trigonal In₄Ga₄SSe₇ [P3m1] by r²SCAN+D3(BJ) => unit cell dimension a 3.860 Å, cell parameter along the c axis 32.95 Å, density ρ 5.167 g/cc, average nearest-neighbour interatomic distance 2.529 Å, shortest Se–X distance (X in the first shell) 2.488 Å, distance from selenium to the furthest atom in its first coordination sphere 2.609 Å